DFT results

CsNaSiS3 (space group P-1) / r2SCAN+rVV10 shifted to the HSE06 gap / direct absorption edge (α = 1 μm⁻¹): 4.36 eV / calculated onset–gap separation (E_onset − E_gap): 0.15 eV / direct absorption edge (α = 10 μm⁻¹): 4.97 eV / direct optical absorption coefficient α at λ = 589 nm: 0.00 per μm / theoretical maximum power conversion efficiency of a 0.5 μm thick solar cell from direct absorption: 0.0 %
NaAl(CO3)(OH)2 (space group Imma) / r2SCAN shifted to the HSE06 gap / direct absorption edge (α = 1 μm⁻¹): 7.84 eV / calculated onset–gap separation (E_onset − E_gap): 0.78 eV / direct absorption edge (α = 10 μm⁻¹): 8.04 eV / direct optical absorption coefficient α at λ = 589 nm: 0.00 per μm / theoretical maximum power conversion efficiency of a 0.5 μm thick solar cell from direct absorption: 0.0 %
NaAgAl2S4 (space group I-42m) / r2SCAN shifted to the HSE06 gap / direct absorption edge (α = 1 μm⁻¹): 3.36 eV / calculated onset–gap separation (E_onset − E_gap): 0.14 eV / direct absorption edge (α = 10 μm⁻¹): 4.51 eV / direct optical absorption coefficient α at λ = 589 nm: 0.00 per μm / theoretical maximum power conversion efficiency of a 0.5 μm thick solar cell from direct absorption: 1.7 %
BaCuCl3 (space group P21/c) / r2SCAN+rVV10 shifted to the HSE06 gap / direct absorption edge (α = 1 μm⁻¹): 4.74 eV / calculated onset–gap separation (E_onset − E_gap): 0.26 eV / direct absorption edge (α = 10 μm⁻¹): 5.05 eV / direct optical absorption coefficient α at λ = 589 nm: 0.00 per μm / theoretical maximum power conversion efficiency of a 0.5 μm thick solar cell from direct absorption: 0.0 %